According to r²SCAN, an O atom (bonded to 2 Ga and 1 Zn; 3.43 Å from the defect) at an O vacancy with one H 2.3 Å away (charge -1; as H on metal; the missing O was bonded to 2 In and 2 Zn; the metals nearest to the vacant site are Zn at 1.6 Å, In at 1.8 Å, Zn at 1.9 Å, In at 2.3 Å and Ga at 3.4 Å) in amorphous InGaZnO4 (cooled at 270 K/ps) (remark: not checked against measurements; a learned potential made the glass; it may ionize in a larger cell; metals trap two of the electrons, and in HSE06 such forms are almost never as stable as charge +1; without the cell's charged background, about 0.2 eV higher per unit of positive charge; with the core hole its sign may differ) has an initial-state O 1s binding-energy shift (relative to its element's mean in the defect-free film) of -0.10 eV and an initial-state O 1s binding-energy shift (relative to the same atom without the defect) of -0.22 eV.

According to r²SCAN, an O atom (bonded to 2 In and 1 Ga; to 3 In and 1 Ga without the defect; 2.64 Å from the defect) at an O vacancy (charge 0; the missing O was bonded to 3 In and 1 Ga; nearest metals In at 1.7 Å, In at 2.3 Å, Ga at 2.5 Å, Ga at 2.8 Å and In at 2.8 Å) in a-In–Ga–Zn–O with cation ratio In:Ga:Zn = 2:3:1 (remark: not checked against measurements; a learned potential made the glass; with the core hole its sign may differ) has an initial-state O 1s binding-energy shift (relative to its element's mean in the defect-free film) of -0.07 eV and an initial-state O 1s binding-energy shift (relative to the same atom without the defect) of 0.00 eV.

According to r²SCAN, an O atom (bonded to 1 In and 2 Ga; 3.55 Å from the defect) at an O vacancy with one H 2.6 Å away (charge -1; as H on metal; the missing O was bonded to 1 In and 2 Ga; the metals nearest to the vacant site are Ga at 1.4 Å, In at 1.9 Å, Ga at 2.1 Å, Zn at 3.1 Å and Ga at 3.4 Å) in a-In–Ga–Zn–O with cation ratio In:Ga:Zn = 1:4:1 (remark: not checked against measurements; a learned potential made the glass; metals trap two of the electrons, and in HSE06 such forms are almost never as stable as charge +1; without the cell's charged background, about 0.2 eV higher per unit of positive charge; with the core hole its sign may differ) has an initial-state O 1s binding-energy shift (relative to its element's mean in the defect-free film) of -0.18 eV and an initial-state O 1s binding-energy shift (relative to the same atom without the defect) of -0.13 eV.